r²SCAN ΔSCF predicts that the Ti–C complex (Ti_Hf–C_O) in HZO (HfZrO4) (No. 7) (polar orthorhombic phase, Hf and Zr in alternate (001) planes, charge +2, on the O site with 2 Hf at 2.04 to 2.13 Å and 1 Zr at 2.17 Å, atom: Ti with 6 O at 1.95 to 2.21 Å and 1 C at 1.98 Å, part of the defect) (remark: such values missed their lab check, which had only other elements) has a core-level Ti 2p binding-energy shift (relative to Ti on Hf's site at charge 0) of -1.30 eV, an initial-state part of the Ti 2p shift (relative to Ti on Hf's site at charge 0) of -1.36 eV and a final-state (screening) part of the Ti 2p shift (relative to Ti on Hf's site at charge 0) of 0.06 eV.
r²SCAN ΔSCF predicts that a Ti atom (bonded to 1 H at 1.95 Å, 3 N at 2.03 to 2.10 Å and 1 O at 2.21 Å; bonded to the added H; in the electrode's outer plane) at interstitial H (0.9 Å outside the electrode's outer plane) in a stack of TiN(111)/HfO2(001)/TiN(111) heterostructure with HfO2 in the monoclinic phase (remark: atoms' shifts narrowly missed their lab check; one small model of the interface) has a core-level Ti 2p binding-energy shift (relative to the same atom without the defect) of 0.02 eV.
PBEsol ΔSCF on r²SCAN geometries gives a Ti atom (bonded to 3 N at 2.07 to 2.13 Å and 2 O at 2.13 to 2.20 Å; 2.1 Å from the defect's centre; in the electrode's outer plane that the polarization points towards) at an O vacancy (1.5 Å outside the electrode's outer plane that the polarization points towards) in a stack of o-Hf0.5Zr0.5O2 layer with TiN(111) contacts on both sides and a surplus of 5.6 O atoms per nm² (remark: atoms' shifts narrowly missed their lab check; one small model of the interface; the oxide has a head-to-head domain wall; includes a wider rearrangement of the stack; atoms move off their sites) a core-level Ti 2p binding-energy shift (relative to the same atom without the defect) of -0.31 eV, an initial-state part of the Ti 2p shift (relative to the same atom without the defect) of -0.39 eV and a final-state (screening) part of the Ti 2p shift (relative to the same atom without the defect) of 0.08 eV.